Calculated properties

ordered AgInTe₁.₅S₀.₅ (space group C2) was studied in PET-MAD-S 1.6 (machine-learned potential), where its formation energy equals -0.42 eV/atom. the ordered In₀.₂₅Al₀.₇₅P (010) surface (space group Cm) (slab thickness = 5.9 Å) was studied in GW (G0W0@PBEsol), where its computed band gap equals 2.50 eV.